formula & space group & case & method & remark & result \\
\hline
(100) Hf1 Ni2 Si2 surface & I4/mmm & 3.8 Å film & SevenNet-0 (machine-learned potential) & - & surface energy 1.87 J/m² \\
(0001) hexagonal CrSi$_{2}$ surface & - & 4.2 Å film & DFT (PBE) & doubtful & mean distance to the nearest neighbour 2.418 Å; distance between the film's outermost nuclei 2.244 Å; shortest distance between two atoms 2.418 Å \\
Sc4Ga3AlN8 & Cm & - & DFT (PBEsol) & - & density 5.384 g/cm³; mean distance to the nearest neighbour 2.145 Å; lattice constant a 19.94 Å; lattice constant b 3.077 Å; lattice constant c 5.329 Å; β of the conventional cell 95.11 ° \\
Ag2 Pb1 Se4 Sn1 & I$\bar{4}$ & Bi dopant on a Sn site (BiSn), 1 in 4 & DFT (PBE) & - & calculated widest gap near the Fermi level 0.459 eV; calculated gap between filled and empty levels 0.000 eV \\
(11$\bar{2}$0) C2 Ga1 V1 surface & R3m & 8.2 Å film & DFT (PBEsol) & - & calculated band gap 0.48 eV \\
(010) Cd1 Hg1 Te3 Zn1 surface & Cm & 4.6 Å film & MACE-MPA-0 (machine-learned potential) & - & surface energy 0.12 J/m² \\
S1 Se1 W1 & R3m & 2D form, 3 layers & rSCAN & doubtful & electron affinity 5.27 eV \\
NaTl-type LiAl & - & Ag dopant on a Li site (AgLi), 1 in 16 & DFT (LDA) & doubtful: it includes the strain energy of another functional's geometry & substitution energy 0.35 eV \\